At the PBEsol level, Fe3Ni3O8 (space group Imm2) (-1.6% uniaxial strain along [001]) (remark: doubtful) shows a total magnetic moment per atom of 0.43 μB per atom.